{"compound": "Li2VAlO4", "system": "slab cut parallel to the (100) plane, about 10 Å thick (on the ordered crystal's own axes)", "method": "HSE03", "ionization energy [eV]": 4.21}
{"compound": "monoclinic ZrO2 (001) surface", "system": "8.0 Å film", "method": "DFT-PBE", "ionization energy [eV]": 7.12}
{"compound": "orthorhombic SnGeN2 (010) surface", "space_group": "Ima2", "system": "3.8 Å film", "method": "HSE06@PBE", "ionization energy [eV]": 5.42}
{"compound": "tetragonal SiS2 (110) surface", "system": "7.8 Å film", "method": "HSEsol", "ionization energy [eV]": 7.48}
{"compound": "chalcopyrite BeSnAs2 (110) surface", "space_group": "I-42d", "system": "15.8 Å film", "method": "RPBE", "ionization energy [eV]": 4.66}
{"compound": "rhombohedral YOF (0001) surface", "space_group": "R-3m", "system": "12.5 Å film", "method": "DFT (LDA)", "ionization energy [eV]": 6.71}
{"compound": "rhombohedral InGaPAs (11-20) surface", "space_group": "R3m", "system": "6.1 Å film", "method": "DFT-PBE", "ionization energy [eV]": 5.10}
{"compound": "monoclinic WMo2S6", "space_group": "Cm", "system": "nanosheet, 1 layer", "method": "PBE+D3(BJ)", "ionization energy [eV]": 5.81}